DFT results

4H-SiC (space group P63mc), Fe on Si's site, 4H polytype, hexagonal (h) Si site, neutral, 1e20 defects/cm³, averaged over directions
functional: PBEsol (partly with r2SCAN force constants) + T-matrix and Boltzmann transport
remark: the same calculation in r2SCAN missed its lab check; from a small supercell, whose images affect the defect strongly
lattice thermal conductivity at 300 K with defect scattering from the mass difference only: 277 W/m·K
κL (300 K, defect IFC perturbation only): 340 W/m·K